First-principles data

TiVFeCo in F4̄3m, No. 216, neutral cobalt-on-vanadium antisite, periodic cell with 32 atoms by r²SCAN (remark: doubtful) → average nearest-neighbor outward relaxation at the defect site -0.013 Å, largest host-atom relaxation distance 0.061 Å
Ge3SiC4 in P-6m2, neutral Si-on-Ge antisite (site 2 of 2), 32-atom cell by r2SCAN+D3(BJ) → average nearest-neighbor outward relaxation at the defect site -0.047 Å, largest host-atom relaxation distance 0.048 Å
SrCoRuGe₂ in I4̄m2, No. 119, neutral vacant germanium site, periodic cell with 25 atoms by r²SCAN → average nearest-neighbor outward relaxation at the defect site -0.281 Å, largest host-atom relaxation distance 0.685 Å
Hf4S3Se5 in Pm, neutral Hf vacancy (site 1 of 4), 24-atom cell by r2SCAN+D3(BJ) (remark: doubtful: the cell, or its vacuum, may be too small for this result) → average nearest-neighbor outward relaxation at the defect site 0.040 Å, largest host-atom relaxation distance 1.192 Å
Ga₃Al₅P₄As₄ in R3m, No. 160, neutral vacant arsenic site (next to 4 Al), periodic cell with 48 atoms by r²SCAN → average nearest-neighbor outward relaxation at the defect site -0.278 Å, largest host-atom relaxation distance 0.347 Å
YSc₂InN₄ in C2/m, No. 12, neutral vacant nitrogen site (next to 1 In, 4 Sc and 1 Y), periodic cell with 32 atoms by r²SCAN → average nearest-neighbor outward relaxation at the defect site 0.080 Å, largest host-atom relaxation distance 0.267 Å
Ti4AlGeC2 in P-6m2, neutral Ge vacancy, 32-atom cell by r²SCAN → average nearest-neighbor outward relaxation at the defect site -0.003 Å, largest host-atom relaxation distance 0.077 Å
Sc₂GeN in R3̄m, No. 166, neutral vacant germanium site, periodic cell with 28 atoms by r²SCAN → average nearest-neighbor outward relaxation at the defect site -0.058 Å, largest host-atom relaxation distance 0.159 Å
ScZr₆N₈ in Fm3̄m, No. 225, neutral vacant nitrogen site (6-fold site), periodic cell with 30 atoms by r²SCAN → average nearest-neighbor outward relaxation at the defect site 0.056 Å, largest host-atom relaxation distance 0.064 Å
BaCu₂P₂ in P4/nmm, No. 129, neutral vacant barium site, periodic cell with 30 atoms by r²SCAN → average nearest-neighbor outward relaxation at the defect site -0.103 Å, largest host-atom relaxation distance 0.318 Å
Nb₅WC₂N₄ in P3m1, No. 156, neutral vacant carbon site (next to 6 Nb), periodic cell with 48 atoms by r²SCAN → average nearest-neighbor outward relaxation at the defect site 0.032 Å, largest host-atom relaxation distance 0.036 Å
Sc₄AgCu₂Al in R3̄m, No. 166, neutral vacant scandium site (8-fold site), periodic cell with 32 atoms by r²SCAN → average nearest-neighbor outward relaxation at the defect site -0.119 Å, largest host-atom relaxation distance 0.431 Å
La₂Pd₄GaAl₃ in C222, No. 21, neutral vacant aluminum site (4-fold site), periodic cell with 30 atoms by r²SCAN → average nearest-neighbor outward relaxation at the defect site -0.024 Å, largest host-atom relaxation distance 0.097 Å
Mg₄LaGa₃ in P4/mmm, No. 123, neutral vacant gallium site (8-fold site), periodic cell with 32 atoms by r²SCAN → average nearest-neighbor outward relaxation at the defect site 0.016 Å, largest host-atom relaxation distance 0.068 Å
Y6RuGa2 in P31m, neutral Y vacancy (12-fold site), 27-atom cell by r²SCAN → average nearest-neighbor outward relaxation at the defect site -0.051 Å, largest host-atom relaxation distance 0.749 Å
PuB₂C in R3̄m, No. 166, neutral carbon-on-boron antisite, periodic cell with 24 atoms by GGA-PBEsol (remark: doubtful: the result may have an error that comes from the set-up or the analysis) → average nearest-neighbor outward relaxation at the defect site -0.114 Å